Task: estimate the r2SCAN+U result for BaFe2F8 in No. 5.
Answer: linear pressure coefficient of E_g -4.0 meV/GPa, theoretical volume deformation potential of the band gap a_V 0.25 eV, theoretical V(∂E_g^dir/∂V) 0.25 eV, d ln M/d ln V 0.00 and bulk modulus −V(∂P/∂V) 61.0 GPa

Q: What does r2SCAN shifted to the HSE06 gap+SOC give for LiAg2Bi3S6 in No. 12?
A: The real part of the refractive index for E ∥ b at 589 nm is 4.54, the refractive index n at 25° from [100] (λ = 589 nm) is 4.61 and the index of refraction at 589 nm for light polarized 14° from the c-axis is 4.72.

Q: What does r2SCAN shifted to the HSE06 gap give for MgGa4S7 in Pmn21?
A: The long-wavelength index of refraction is 2.23, the electronic contribution to the dielectric constant is 4.97, the index of refraction n for 589 nm light is 2.33, the long-wavelength birefringence is 0.087, the 589 nm birefringence is 0.105 and the Abbe value is 18.

Q: What does r2SCAN+rVV10 give for C10H12AgN5O3 in No. 15?
A: The electron effective mass m_e* at 5° to [101] is 9.9 m0 and the electron effective mass at 26° from the a axis is 24 m0.

Task: estimate the r2SCAN result for MgPtF6 in No. 12.
Answer: non-SOC r2SCAN band gap 2.92 eV

Q: What does r2SCAN+U give for CsLaCuF6 in No. 74?
A: The energy above the convex hull is 72 meV/atom and the ρ is 4.72 g/cm³.

As measured, Mn2O3 (ζ, perovskite, P-1) has a band gap of 0.45 eV (direct).
Task: estimate the r2SCAN+U result for Mn2O3 in R-3.
Answer: theoretical E_gap 0.18 eV

Q: What does r2SCAN give for MnRh6Ga in No. 123?
A: The elastic constant C11 is 392 GPa, the elastic constant C12 is 115 GPa, the elastic constant C13 is 191 GPa, the elastic constant C33 is 312 GPa, the elastic constant C44 is 146 GPa and the elastic constant C66 is 52.2 GPa.